## Cd2Zn3O5 (R-3m)
vdW-DF2 results
remark: doubtful: it includes the strain energy of another functional's geometry
formation energy: -1.30 eV atom⁻¹

## ordered Ga0.2Al0.8P (I-4), (001)-plane biaxial strain: -1.6%
GGA-PBEsol results
V/N: 20.1 Å^3/atom

## ordered Cd0.4Hg0.6S0.6Se0.4 (Imm2)
r2SCAN meta-GGA results
remark: doubtful: the gap is so narrow that the bands may be inverted
average electron effective mass: 0.03 mₑ

## CaNiCu2 (R3m)
HISS results
D(E) averaged from about 0.2 eV below to about 0.2 eV above E_F: 0.314 states/eV per atom
mean Fermi velocity ⟨v_F⟩: 8.153 10⁵ m/s

## LaCuO (P4/nmm)
r2SCAN meta-GGA results
D(E) averaged from about 0.2 eV below to about 0.2 eV above E_F: 0.228 states/eV per atom

## AlAu2Cu9 (P-3m1)
optPBE-vdW results
formation energy: -0.07 eV atom⁻¹

## Ag2CdSe4 (I41/a), 8 GPa
r2SCAN meta-GGA results
softest optical mode frequency at q = 0 (negative if unstable): -36.05 cm-1

## YInSc2Te2 (P4mm), (001)-plane biaxial strain: +0.8%
r2SCAN meta-GGA results
lattice parameter a: 4.467 Å
c: 8.055 Å
mass per unit volume: 5.671 g/cc
average nearest-neighbour interatomic distance: 3.040 Å
d_min(In–first shell): 3.246 Å
longest In bond length in the first coordination shell: 3.994 Å